DFT results

formula & space group & system & method & DOS within ~0.2 eV of E$_F$ [states/eV per atom] & average Fermi velocity [10⁵ m/s] & E$_{strain}$ [meV atom⁻¹] & longitudinal stress in uniaxial tension (+) or compression (−) [GPa] \\
\hline
CrB-type scandium monosilicide & Cmcm & under uniaxial strain of -3% in the [010] direction, other dimensions fixed & HISS & 0.382 & 5.936 & 14.61 & -9.106 \\